Computed values

DFT (r2SCAN) run on Pd4BaB [Pnma, No. 62] finished: (ρλ)_max (worst transport axis) = 60.8 ×10⁻¹⁶ Ω m²
hybrid DFT (HSE06) run on SnInLiO4 [Imma, No. 74] finished: computed E_gap = 3.9 eV
DFT (r2SCAN) run on Y2Rh5Ge2Bi [P4/mbm] finished: V_zz at the Y nucleus = 4.01 ×10²¹ V/m², yttrium electric field gradient (EFG) asymmetry parameter = 0.93, V_zz at the Ge nucleus = -5.18 ×10²¹ V/m², germanium electric field gradient (EFG) asymmetry parameter = 0.24, absolute value of eQV_zz/h at the germanium nucleus = 24.6 MHz, maximum germanium nuclear quadrupole resonance (NQR) frequency = 4.08 MHz
r2SCAN+rVV10 shifted to the HSE06 gap run on C13H14FNO7S [P21, No. 4] finished: refractive index along the a axis at 589 nm = 1.55, refractive index n_b at 589 nm = 1.86, n(589 nm, E ⊥ ab) = 1.92
DFT (r2SCAN) run on Al2V6Ti [C2/m, No. 12] finished: Ti 3d PDOS per atom integrated over occupied states = 2.9, mean energy of the filled titanium 3d states measured from the Fermi level = -1.58 eV, V 3d PDOS per atom integrated over occupied states = 4.0, mean energy of the filled vanadium 3d states measured from the Fermi level = -1.39 eV, Al 3p PDOS per atom integrated over occupied states = 2.6, mean energy of the filled aluminum 3p states measured from the Fermi level = -2.75 eV
r2SCAN+rVV10 run on SnInLiSe4 [I-4, No. 82] finished: In 5s PDOS per atom integrated over occupied states = 1.0, VBM-referenced center of mass of the occupied In 5s partial DOS = -5.70 eV, In 5p PDOS per atom integrated over occupied states = 1.6, Sn 5s PDOS per atom integrated over occupied states = 1.2, VBM-referenced center of mass of the occupied Sn 5s partial DOS = -7.56 eV, Sn 5p PDOS per atom integrated over occupied states = 2.0
r2SCAN+U+rVV10 run on MoIBr3 [C2/m, No. 12] finished: magnetic moment = 0.4 Bohr magnetons per atom
DFT (r2SCAN) run on melilite-type Be2Dy2GeO7 finished: shear modulus of elasticity = 89.9 GPa, modulus of elasticity = 229 GPa, Poisson ratio = 0.27, ρ = 6.73 g/cm³, bulk modulus −V(∂P/∂V) = 169 GPa, universal anisotropy index A^U = 0.10
r2SCAN+rVV10 run on L-antimony(III) oxyfluoride finished: mean Bader charge on antimony atoms = 2.06 e, mean Bader charge on oxygen atoms = -1.29 e, mean Bader charge on fluorine atoms = -0.77 e
r2SCAN shifted to the HSE06 gap run on TlH3F4 [R-3c] finished: energy at which direct absorption first reaches 1 per micrometre = 6.77 eV, computed onset energy in excess of the band gap E_g = 0.51 eV, energy at which direct absorption first reaches 10 per micrometre = 6.82 eV, absorption coefficient at 589 nm from direct transitions = 0.00 per μm, ideal PCE at 0.5 μm absorber thickness (direct transitions only) = 0.0 %
hybrid DFT (HSE06) run on Y2CaSe4 [P2/m, No. 10] finished: computed minimum direct band gap = 1.93 eV, computed electronic band gap E_g with SOC included = 1.80 eV, computed direct gap E_g,dir with spin-orbit coupling included = 1.80 eV
r2SCAN+U run on CaVF6 [P-1] finished: magnetic ordering (Curie) temperature = 0.66 K, mean-field transition temperature T_MF = 0.87 K, θ_CW = 0.87 K, width of the magnon spectrum = 0.72 meV, stiffness constant D in the magnon dispersion E = Dq² = 2.1 meV Å², exchange stiffness A = 0.01 pJ/m
DFT (r2SCAN) run on In2Ir3Nb [P4/mmm, No. 123] finished: absolute value of eQV_zz/h at the indium nucleus = 78.7 MHz, maximum indium nuclear quadrupole resonance (NQR) frequency = 13.1 MHz
r2SCAN+rVV10 shifted to the HSE06 gap run on Hf3Ba4S10 [I4/mmm, No. 139] finished: n_o(589 nm) = 2.97, real part of the refractive index for E ∥ c at 589 nm = 2.93
r2SCAN+rVV10 shifted to the HSE06 gap run on C20H24Mo2N2O8 [P-1, No. 2] finished: refractive index in the long-wavelength limit = 1.87, high-frequency dielectric constant = 3.50, refractive index at 589 nm = 1.98, double refraction at long wavelengths = 0.387, birefringence at a wavelength of 589 nm = 0.485, energy at which direct absorption first reaches 1 per micrometre = 2.42 eV
r2SCAN+rVV10 run on Ir2AuTe4 [Fd-3m, No. 227], Ir-193 Mossbauer data finished: Ir isomer shift relative to Ir metal = -0.34 mm/s